First-principles data

PBEsol on HSE06 geometries predicts that a N interstitial defect in 4H-SiC (space group P6_3mc) (4H polytype, charge +2, spin 1/2, about Cs symmetry, nucleus: C with 1 N at 1.27 Å and 2 Si at 1.90 Å, 1.27 Å from the atom with the most spin) has a ¹³C isotropic hyperfine parameter a_iso of -13.0 MHz, a dipolar part of the ¹³C hyperfine interaction, (A∥ − A_iso)/2 of 19.0 MHz and a net spin within the atom's Voronoi cell of 0.163 electrons.
DD-PBE0 on HSE06 geometries predicts that substitutional Al in C (space group Fd-3m) (charge +1, spin 1, about C3v symmetry, nucleus: C with 4 C at 1.53 to 1.54 Å, 3.73 Å from the atom with the most spin, mean of 6 alike) (remark: probably depends on the cell's size) has a ¹³C isotropic hyperfine parameter a_iso of 0.99 MHz, a dipolar part of the ¹³C hyperfine interaction, (A∥ − A_iso)/2 of 0.92 MHz and a net spin within the atom's Voronoi cell of 0.011 electrons.